DFT results

[DD-r2SCAN] monoclinic HfO2 [P21/c], La on Hf's site next to W on Hf's site, in its lowest form at each charge (remark: not checked against measurements): relaxation volume ΔV_rel of the +1 charge state, Fermi energy at the valence band edge = 7.9 Å³, relaxation volume of the defect with charge +1, electron chemical potential at the CBM = 9.1 Å³, ∂E^f/∂ε_biax, (001) plane, tensile ε > 0, q = +1, E_F = VBM = -147 meV/%, slope of defect formation energy vs. tensile strain, uniaxial stress along [100], charge +1, Fermi level at the valence band edge = -24 meV/%
[PBEsol] α-cristobalite SiO2(101) with 4.9 single silanols per nm², band of the O-H stretch of OH bonded to Si (2 modes per cell) at the reacting site before the step O-SiMe3* + AlCl3 → O-AlCl2* + SiMe3Cl (earlier: SiMe3(NMe2) binds at O-H and loses NMe2 as HNMe2), 1.6 nm² cell: average interatomic distance in the bonds that stretch = 0.977 Å